DFT results

Formula & Space group & Case & Functional & Remark & C$_Q$(²⁵Mg) [MHz] & Atomic spin population (Voronoi partitioning) [electrons] \\
\hline
MgO & Fm-3m & interstitial H next to interstitial H, charge -1, spin 1/2, about D2h symmetry, nucleus: Mg with 1 H at 2.04 Å and 6 O at 2.04 to 2.19 Å, 2.04 Å from the atom with the most spin, mean of 4 alike & DD-PBE0 on HSE06 geometries & this charge is never the stable one & -4.38 & 0.011 \\